DFT results

Task: estimate the HISS result for the (0 1 0) Fe2Zr3Si4 surface in C2/m, monoclinic (5.8 Å thick film).
Answer: magnetic moment 0.54 μB/atom

Task: estimate the DFT (r2SCAN) result for the (11-20) CsMnBiCl6 surface in P312, trigonal (13.7 Å thick film).
Answer: magnetic moment 0.56 μB/atom

Task: estimate the DFT (r2SCAN) result for the (001) surface of CoPt2 in I41/amd (5.7 Å film).
Answer: magnetic moment 1.01 μB/atom

Q: What does DFT-PBEsol give for the (1 0 0) NpAsTe surface in P4/nmm, tetragonal (8.1 Å thick film)?
A: The magnetic moment is 1.25 μB/atom.

Task: estimate the DFT-PBEsol result for the (110) surface of VMnAl2 in F-43m (8.3 Å film) (remark: doubtful).
Answer: magnetic moment 0.22 μB/atom

Q: What does DFT (r2SCAN) give for the (110) surface of FeBiO4 in I41md (9.7 Å film)?
A: The magnetic moment is 0.50 μB/atom.

Task: estimate the DFT (r2SCAN) result for the (11-20) CsCoF3 surface in P63/mmc, hexagonal (9.3 Å thick film).
Answer: magnetic moment 0.60 μB/atom

Q: What does SCAN+rVV10 give for rock-salt GdP?
A: The magnetic moment is 3.50 μB/atom.